DFT results

Crystal	Method	Remark	Energy difference between substitutional Al and the most stable state of Al there [eV]	Energy of the Al_Mo–V_Mo pair relative to the most stable Al state there [eV]	E(Al interstitial or interstitialcy) − E(most stable Al state there) [eV]
Al diffusion along the Σ11 (113)[1-10] symmetric tilt grain boundary in bcc Mo	RPBE	the same calculation in r2SCAN missed its lab check	0.00	1.19	0.92